We ran PBE0 on CdHg2ZnS2Se2 (Pmm2) (remark: doubtful: it includes the strain energy of another functional's geometry) and found that its energy relative to the composition-weighted average of Cd3ZnS2Se2 and Hg3ZnS2Se2 in their Pmm2 forms is -5.860 meV per atom.